DFT results

Formula  Symmetry  Case  Method  Remark  Result
CsCl-type IrAl  -  +1.5% axial strain in the [001] direction  LDA  doubtful: the average over energy may be far from the value at the Fermi level itself, and can even change the other way  density of electronic states g(E) within roughly 0.2 eV on either side of the Fermi level 0.335 states/eV per atom
KLu2NbO6  P21/c, monoclinic  -  r2SCAN  doubtful: it includes the strain energy of another functional's geometry  formation energy -3.19 eV per atom
beta-magnesium molybdate  -  +4.5% strain along the [100] axis, no transverse cell relaxation  HSE06  -  mean nearest-neighbour (NN) spacing 1.809 angstrom; shortest Mo–neighbor distance in the first coordination shell 1.730 angstrom; maximum distance from Mo to its first-shell neighbors 1.853 angstrom
Tl2PbBr4  C2/m, monoclinic  -3.6% axial strain in the [100] direction  PBEsol  -  mean atomic volume 34.2 Å^3/atom
Rh2NiAl4  R-3m  -1.5% biaxial strain in the (0001) plane  SevenNet-l3i5 (machine-learned potential)  -  mean atomic volume 14.3 Å^3/atom
ScCuTe2  R-3m  -  PBEsol  -  mean atomic volume 23.1 Å^3/atom
WSnS2Se2  P-3m1, trigonal  -  vdW-DF-cx  doubtful: it includes the strain energy of another functional's geometry  formation energy -0.34 eV per atom
Au4ZnCdO8  F-43m, cubic  -  LDA  -  formation energy -0.29 eV per atom